Calculated properties

r2SCAN+rVV10 run on tetragonal Fr2SeCl4 (I4/mmm) finished: ΔE(VB1–VB2) = 1.09 eV
DFT (r2SCAN) run on monoclinic La8Co3Ag2 intermetallic (P2/m) finished: Vzz at the Ag nucleus = 6.01 ×10²¹ V/m², ηQ(Ag) = 0.40